{"formula": "CuAuAgIn", "sg": "F-43m", "xc": "DFT (r2SCAN)", "volume [Å³ per atom]": 17}
{"formula": "2H-AlN", "case": "+1.12% shear strain between [11-20] and [1-100]", "xc": "hybrid DFT (HSE06)", "calculated smallest direct gap [eV]": 5.617, "hole mass (harmonic mean over directions) [m_e]": 0.673, "energy relative to the unstrained cell [meV/atom]": 0.561, "shear stress [GPa]": 1.489, "experiment": "unstrained AlN (P63mc): band gap 5.9 eV"}
{"formula": "KS", "sg": "P63/mmc", "case": "started as wurtzite", "xc": "rSCAN", "density of states within about 0.2 eV of the Fermi level [states/eV per atom]": 3.320, "mean Fermi velocity [10⁵ m/s]": 0.701}
{"formula": "NbO₈Ti₂V", "sg": "Pmmm", "xc": "DFT (PBEsol)", "lattice constant a [Å]": 2.951, "lattice constant b [Å]": 6.538, "lattice constant c [Å]": 6.597, "density [g/cm³]": 4.795, "mean distance to the nearest neighbour [Å]": 1.966}
{"formula": "Co₃CrTe₄", "sg": "P4̄3m", "xc": "MACE-MPA-0 (machine-learned potential)", "lowest optical phonon at the zone centre (negative if imaginary) [cm⁻¹]": 61.15}
{"formula": "TaVPt8", "sg": "Cmmm", "xc": "hybrid DFT (HSE06)", "formation energy [eV per atom]": -0.4}
{"formula": "Pt₅Rh", "sg": "Cmmm", "case": "on the lattice of RhRu5", "xc": "BLYP", "density of states within about 0.2 eV of the Fermi level [states/eV per atom]": 1.607}
{"formula": "As₂SbSn₄", "sg": "P1", "xc": "HSE12s", "density of states within about 0.4 eV of the Fermi level [states/eV per atom]": 0.306}
{"formula": "CoAu3In4", "sg": "P-3m1", "xc": "HSE12s+SOC", "calculated band gap [eV]": 0.0}
{"formula": "NiPS₃", "sg": "C2/m", "case": "+3% uniaxial strain along [100], other dimensions held", "xc": "r²SCAN+rVV10", "magnetic moment [μB per atom]": 0.0}
{"formula": "AgCu", "sg": "P4/mmm", "xc": "LAK", "density of states within about 0.2 eV of the Fermi level [states/eV per atom]": 0.268}
{"formula": "Ag₂CuPS₄", "sg": "Ama2", "xc": "WC", "remark": "doubtful: it includes the strain energy of another functional's geometry", "energy relative to the I-4 order [meV/atom]": 9.870}
{"formula": "Cd₂SnTe₅Zn₂", "sg": "Cc", "xc": "PET-MAD-S 1.6 (machine-learned potential)", "highest zone-centre vibration of the computed cell [cm⁻¹]": 179.0, "energy relative to the Imm2 order [meV/atom]": -6.193}
{"formula": "TiCoRhSi", "sg": "Cmmm", "xc": "DFT (r2SCAN)", "lattice constant a [Å]": 5.490, "lattice constant b [Å]": 6.697, "lattice constant c [Å]": 10.97, "density [g/cm³]": 7.833, "mean distance to the nearest neighbour [Å]": 2.550, "shortest distance from Si to its first shell of neighbours [Å]": 2.531}
{"formula": "Ag₂Pd₅Zr", "sg": "I4/mmm", "xc": "LAK", "density of states within about 0.2 eV of the Fermi level [states/eV per atom]": 0.375}
{"formula": "AuOSY", "sg": "Cmme", "case": "+2% biaxial strain in the (001) plane, other dimensions held", "xc": "DFT (PBEsol)", "remark": "doubtful", "hole mass (harmonic mean over directions) [m_e]": 0.345}